First-principles data

formula, space group, case, theory, remark, substitution energy [eV]
GeSiO4, Cmmm, "F substituting for O (next to 1 Ge and 2 Si), 1 in 16", DFT-PBE, -, 1.72
Al1 Na1 Si1, #129, "Ga substitutional on Al (Ga_Al), substituted fraction x = 1/8", DFT-PBE, doubtful: it includes the strain energy of another functional's geometry, 0.24